According to DFT-r2SCAN, Co2La2Si2C (space group C2/m) has a plasma energy of 2.59 eV, a Fermi-surface rms average of v_F of 3.03 ×10⁵ m/s, a resistivity–mean free path product (ρλ) of 24.4 ×10⁻¹⁶ Ω m², a plasma frequency along the direction where it is lowest of 1.80 eV, a maximum Drude plasma frequency of 3.02 eV and an electrical resistivity times electron mean free path (ρ·λ) for transport along the best axis of 18.0 ×10⁻¹⁶ Ω m². At the DFT-r2SCAN level, La3Pd4Cu4 (space group Immm) shows a plasma energy of 3.22 eV, a Fermi-surface rms average of v_F of 4.32 ×10⁵ m/s, a resistivity–mean free path product (ρλ) of 22.6 ×10⁻¹⁶ Ω m², a plasma frequency along the direction where it is lowest of 2.56 eV, a maximum Drude plasma frequency of 3.66 eV and an electrical resistivity times electron mean free path (ρ·λ) for transport along the best axis of 17.8 ×10⁻¹⁶ Ω m². At the DFT-r2SCAN level, Sc2Ru3Al (space group P63/mmc) shows a plasma energy of 3.38 eV, a Fermi-surface rms average of v_F of 3.33 ×10⁵ m/s, a resistivity–mean free path product (ρλ) of 15.1 ×10⁻¹⁶ Ω m², a plasma frequency along the direction where it is lowest of 3.22 eV, a maximum Drude plasma frequency of 3.46 eV and an electrical resistivity times electron mean free path (ρ·λ) for transport along the best axis of 14.1 ×10⁻¹⁶ Ω m². According to DFT-r2SCAN, MnPt8Al2 (space group C2/m) has a plasma energy of 2.76 eV, a Fermi-surface rms average of v_F of 2.56 ×10⁵ m/s, a resistivity–mean free path product (ρλ) of 19.0 ×10⁻¹⁶ Ω m², a plasma frequency along the direction where it is lowest of 2.42 eV, a maximum Drude plasma frequency of 3.07 eV and an electrical resistivity times electron mean free path (ρ·λ) for transport along the best axis of 16.2 ×10⁻¹⁶ Ω m². At the DFT-r2SCAN level, AlZn2Sc (space group P4/mmm) shows a plasma energy of 6.22 eV, a Fermi-surface rms average of v_F of 6.44 ×10⁵ m/s, a resistivity–mean free path product (ρλ) of 8.94 ×10⁻¹⁶ Ω m², a plasma frequency along the direction where it is lowest of 5.98 eV, a maximum Drude plasma frequency of 6.69 eV and an electrical resistivity times electron mean free path (ρ·λ) for transport along the best axis of 7.58 ×10⁻¹⁶ Ω m². According to r2SCAN+rVV10, CoTeSe (space group P3m1) has a plasma energy of 4.45 eV, a Fermi-surface rms average of v_F of 5.66 ×10⁵ m/s, a resistivity–mean free path product (ρλ) of 14.4 ×10⁻¹⁶ Ω m², a plasma frequency along the direction where it is lowest of 3.18 eV, a maximum Drude plasma frequency of 4.97 eV and an electrical resistivity times electron mean free path (ρ·λ) for transport along the best axis of 11.5 ×10⁻¹⁶ Ω m². According to DFT-r2SCAN, YScGa4 (space group Immm) has a plasma energy of 4.63 eV, a Fermi-surface rms average of v_F of 6.43 ×10⁵ m/s, a resistivity–mean free path product (ρλ) of 15.3 ×10⁻¹⁶ Ω m², a plasma frequency along the direction where it is lowest of 3.89 eV, a maximum Drude plasma frequency of 4.97 eV and an electrical resistivity times electron mean free path (ρ·λ) for transport along the best axis of 13.6 ×10⁻¹⁶ Ω m². According to DFT-r2SCAN, AlPtFeTi (space group F-43m) has a plasma energy of 3.17 eV, a Fermi-surface rms average of v_F of 4.19 ×10⁵ m/s and a resistivity–mean free path product (ρλ) of 21.2 ×10⁻¹⁶ Ω m².